DFT results

Task: estimate the AM05 result for the Nb-Co-Pd compound NbCoPd (space group Imm2).
Answer: DOS within ~0.4 eV of E_F 0.916 states/eV per atom

Q: What does DFT-PBEsol give for Mg2ZrSO3 (space group Cm)?
A: The electron effective mass is 0.57 m0.

Task: estimate the DFT (r2SCAN) result for the Mg-Ti-Ir-Al compound MgTiIrAl (space group F-43m) (+2.4% biaxial strain in the (001) plane, other dimensions held).
Answer: calculated direct gap E_g,dir 1.367 eV

Q: What does DFT (r2SCAN) give for CrTiSi3C5 (space group P3m1) (+1% biaxial strain in the (0001) plane, other dimensions held)?
A: The net magnetization is 0.2 μB/atom.

Q: What does HSE06+D3 give for AgNCO (space group Cmcm) (-0.8% biaxial strain in the (010) plane) (remark: doubtful: it relaxed to a cell whose proportions differ from the given one's by over 8%; without LO-TO splitting)?
A: The maximum zone-center phonon frequency (no LO-TO splitting) is 2293 1/cm.

Q: What does DFT-PBEsol give for RbCl3 (rubidium chloride) (space group R-3m)?
A: The ε_s is 7.

Q: What does PET-OMat-S (machine-learned potential) give for pyrochlore calcium pyrotantalate (-4.5% uniaxial strain along [111], other dimensions held)?
A: The E_strained − E_unstrained is 25.70 meV per atom and the stress along the uniaxial loading direction (positive for tension) is -14.20 GPa.

Q: What does BEEF-vdW give for the Ca-Sn compound CaSn2 (space group P2_1/m)?
A: The DOS within ~0.4 eV of E_F is 0.584 states/eV per atom.

Q: What does r2SCAN+D3(BJ) give for In3GaSe3S (space group Cm)?
A: The softest optical mode frequency at q = 0 (negative if unstable) is 44.64 1/cm.

Task: estimate the DFT (r2SCAN) result for TiV2TaSi4 (titanium vanadium tantalum silicide) (space group Pmm2).
Answer: V/N 14 A^3/atom

Q: What does PBE0 give for SrCaBi2B2S8 (space group Cm)?
A: The calculated energy band gap is 3.5 eV.

Task: estimate the DFT-PBEsol result for BaTa2S6 (barium tantalum sulfide) (space group P-31m).
Answer: ΔE_f -1.2 eV/atom